Calculated properties

compound & symmetry & functional & bulk modulus K [GPa] \\
\hline
BaNi$_{2}$As$_{2}$O$_{8}$ & R-3, rhombohedral & r²SCAN+U+rVV10 & 75 \\
Bi$_{5}$InHg$_{2}$ & Cm, monoclinic & r²SCAN+rVV10 & 38 \\
HoNaGeO$_{4}$ & Pnma, orthorhombic & r2SCAN & 100 \\
CaGeF$_{6}$ & Fm-3m, cubic & r²SCAN+rVV10 & 68 \\
Ag$_{3}$RhMg$_{4}$ & P4/mmm, tetragonal & r²SCAN+rVV10 & 84 \\
Sc$_{4}$SbS$_{2}$ & Cmcm, orthorhombic & r2SCAN & 91 \\
W$_{4}$HfO$_{12}$ & I4/mmm, tetragonal & r²SCAN+U & 174 \\
GaIr$_{2}$Sm$_{2}$ & Immm, orthorhombic & r2SCAN & 126 \\
CuGeSbSe & R3m, rhombohedral & r2SCAN & 60 \\
MgSc$_{3}$O & Pm-3m, cubic & r2SCAN & 90 \\
ScAuIn & F-43m & r2SCAN & 92 \\
Pt$_{3}$Ba$_{4}$O$_{9}$ & P1, triclinic & r²SCAN+rVV10 & 106 \\